Within r2SCAN, a Ga atom (neighbours O at 1.82, 1.84 and 1.90 Å; H at 1.80 Å; nearest metal Ga at 2.70 Å; 1.58 Å from the defect) at an O vacancy holding one H (charge 0; as H on metal; the missing O was bonded to 3 Ga and 1 Zn; nearest metals Ga at 1.6 Å, Ga at 1.9 Å, Ga at 2.0 Å, Zn at 2.6 Å and Ga at 3.5 Å) in a-GaZnO (Ga:Zn = 5:1) (remark: not checked against measurements; a learned potential made the glass; this method's Ga and In couplings were 30 to 70% too small in two measured radicals; the isotropic part lacks core polarization; this form is never the stable one in HSE06) is found to have a Ga-69 isotropic HFCC of 430 MHz, a ⁶⁹Ga hyperfine tensor eigenvalue closest to zero of 395 MHz, a principal ⁶⁹Ga hyperfine coupling constant of intermediate magnitude of 397 MHz and a principal value of A(⁶⁹Ga) with the largest magnitude of 499 MHz.
A Ga atom (neighbours O at 1.82, 1.85, 1.86 and 1.87 Å; nearest metal Ga at 3.05 Å; 5.21 Å from the defect) at an O vacancy holding one H (charge 0; as H on metal; the missing O was bonded to 4 Ga; nearest metals Ga at 1.7 Å, Ga at 2.2 Å, Ga at 2.2 Å, Ga at 2.3 Å and Ga at 3.4 Å) in Ga2O3 (amorphous) was studied in r2SCAN (remark: not checked against measurements; a learned potential made the glass; this method's Ga and In couplings were 30 to 70% too small in two measured radicals; the isotropic part lacks core polarization; this form is never the stable one in HSE06), where its Ga-69 isotropic HFCC equals 100 MHz, its ⁶⁹Ga hyperfine tensor eigenvalue closest to zero equals 98.0 MHz, its principal ⁶⁹Ga hyperfine coupling constant of intermediate magnitude equals 98.0 MHz and its principal value of A(⁶⁹Ga) with the largest magnitude equals 103 MHz.
Within HSE06 on r2SCAN geometries, a Ga atom (neighbours O at 1.84, 1.85, 1.86, 1.99 and 2.16 Å; nearest metal Zn at 2.98 Å; 4.64 Å from the defect) at an O vacancy (charge +1; the missing O was bonded to 3 Ga; nearest metals Ga at 1.6 Å, Ga at 2.1 Å, Ga at 2.2 Å, Ga at 3.1 Å and Zn at 3.3 Å) in a-GaZnO (Ga:Zn = 2:1) (remark: not checked against measurements; a learned potential made the glass; this method's Ga and In couplings were 30 to 70% too small in two measured radicals; the isotropic part lacks core polarization; this form is never the stable one in HSE06) is found to have a Ga-69 isotropic HFCC of 32.2 MHz, a ⁶⁹Ga hyperfine tensor eigenvalue closest to zero of 29.9 MHz, a principal ⁶⁹Ga hyperfine coupling constant of intermediate magnitude of 30.3 MHz and a principal value of A(⁶⁹Ga) with the largest magnitude of 36.4 MHz.
Within LAK on r2SCAN geometries, a Ga atom (neighbours O at 1.86, 1.87, 1.88 and 1.89 Å; nearest metal Ga at 3.10 Å; 4.35 Å from the defect) at an O vacancy with one H 3.7 Å away (charge 0; as H on metal; the missing O was bonded to 2 In and 1 Ga; the metals nearest to the vacant site are In at 2.0 Å, Zn at 2.2 Å, Zn at 2.6 Å, Zn at 2.7 Å and Ga at 2.9 Å) in a-InGaZnO4 obtained at a quenching rate of 270 K ps⁻¹ (remark: not checked against measurements; a learned potential made the glass; it may ionize in a larger cell; the isotropic part lacks core polarization) is found to have a Ga-69 isotropic HFCC of 42.8 MHz, a ⁶⁹Ga hyperfine tensor eigenvalue closest to zero of 41.5 MHz, a principal ⁶⁹Ga hyperfine coupling constant of intermediate magnitude of 41.7 MHz and a principal value of A(⁶⁹Ga) with the largest magnitude of 45.1 MHz.
Within LAK on r2SCAN geometries, a Ga atom (neighbours O at 1.83, 1.85 and 1.86 Å; nearest metal Zn at 2.70 Å; 1.56 Å from the defect) with the most spin in its sphere at an O vacancy with one H 3.4 Å away (charge 0; as H on metal; the missing O was bonded to 1 Ga and 3 Zn; the metals nearest to the vacant site are Ga at 1.6 Å, Zn at 1.9 Å, Zn at 2.4 Å, Zn at 2.5 Å and Zn at 3.3 Å) in amorphous Ga-Zn oxide (Ga:Zn = 1:5) (remark: not checked against measurements; a learned potential made the glass; the structure isn't a minimum in HSE06; the isotropic part lacks core polarization; this form is never the stable one in HSE06) is found to have a Ga-69 isotropic HFCC of 1282 MHz, a ⁶⁹Ga hyperfine tensor eigenvalue closest to zero of 1204 MHz, a principal ⁶⁹Ga hyperfine coupling constant of intermediate magnitude of 1209 MHz and a principal value of A(⁶⁹Ga) with the largest magnitude of 1433 MHz.